## second transition structure in the reaction where the H2F3⁻ anion cleaves the Si–N bond of Si(NHSiH3)(NH2)2–NH2 (a molecular model of silicon nitride) in water, 3 further explicit waters, etchant at 1 mol/L, associative path; at this point: Si-N breaks and H transfer
B3LYP-D4/C-PCM results
silicon–nitrogen separation along the bond to the leaving group: 2.818 Å
abs(ν_imag): 72 cm⁻¹

## titanium(III) nitride (TiN) (Fm-3m, No. 225), cleavage through a sheet of W on Ti sites in the (100) plane, 2.79 W per nm² or 1 per 4 primitive cells of the plane, neutral cell, cut between atomic planes 2.12 Å apart, with Ti and N outermost on both sides, with W on the relaxed surface after cleaving
DFT-r2SCAN results
work function Φ (of the face with W): 2.96 eV

## amorphous In-Zn oxide (In:Zn = 2:1), In atom (bonded to 6 O; 3.50 Å from the defect) at an O vacancy holding two H (charge 0; as two H on metals; the missing O was bonded to 4 In; nearest metals In at 1.9 Å, In at 2.1 Å, In at 2.4 Å, In at 2.6 Å and In at 3.4 Å)
HSE06 on r2SCAN geometries results
remark: such values missed their lab check, which had only other elements; a learned potential made the glass; the sign means little, as η is near 1
¹¹⁵In C_Q: 277 MHz

## otherwise adsorbate-free GaAs(110) surface, reaction H* + H* → H2(g) (recombinative desorption) at two bonded surface atoms (Ga-H and Sb-H), 1.35 nm² cell
rev-vdW-DF2//r2SCAN+rVV10 results
remark: r2SCAN+rVV10 missed its lab check on barriers
activation energy: 0.97 eV
reverse activation energy from the adsorbed products: 1.28 eV